r²SCAN run on TiCoRu2Al2 in P3m1 finished: square root of the Fermi-surface average of v_F² = 3.19 10⁵ m/s, Drude plasma frequency for E ∥ a = 3.22 eV, unscreened plasma frequency along b = 3.22 eV, c-axis plasma frequency = 2.21 eV
GGA-PBEsol run on Hf2Zr5B4N4(10-17) surface in R-3m finished: surface energy per unit area = 2.48 J/m²
r²SCAN run on LuHf2ZrN5(001) surface in Cmcm finished: surface energy per unit area = 1.73 J/m²
r²SCAN run on LiSc3Rh8Ga4 in Pm-3m, (100) surface finished: surface energy per unit area = 2.07 J/m²
r2SCAN+U run on Li3BiW4O16 in P2/c finished: ρ = 7.36 g cm⁻³
r²SCAN run on Zr8Sn in I4/mmm finished: formation energy per atom = -0.15 eV atom⁻¹
r2SCANh run on Mg2Nb2O7 in P1, nonmagnetic calculation finished: computed min. direct gap = 4.86 eV, ρ = 4.12 g cm⁻³
r2SCAN+rVV10 run on TlInSe2 in R-3m finished: G-modulus = 23 GPa, Young's modulus = 59 GPa